DFT results

Compound, Symmetry, Method, Result
tetragonal Ba₄Sr₃CaBi₄, I4̄2m, HSE06, N(E) within ~0.4 eV of EF 0.961 states/eV per atom; maximum phonon frequency at Γ (simulation cell) 148.5 cm⁻¹
Y3Au2Ga, P4/mmm, HISS, N(E) within ~0.4 eV of EF 0.424 states/eV per atom